Compound; Space group; Functional; ΔHf [eV/atom]
LaNi2Sb2; I4/mmm; DFT (r2SCAN); -0.7